DFT results

r²SCAN predicts that orthorhombic VRh in No. 65 has a lowest optical phonon at the zone centre (negative if imaginary) of 142.4 cm⁻¹.

r²SCAN predicts that trigonal B₄N₃As in No. 156 has a lattice constant a of 2.737 Å, a lattice constant c of 9.333 Å, a density of 4.394 g/cm³, a mean distance to the nearest neighbour of 1.615 Å, a shortest distance from As to its first shell of neighbours of 1.892 Å and a longest distance from As to its first shell of neighbours of 2.068 Å.

WC predicts that cubic HfVW₂ in No. 216 has an energy of formation of 0.05 eV/atom.

GGA-PBEsol predicts that NbPtCu4 in F-43m has a bulk modulus of 213 GPa.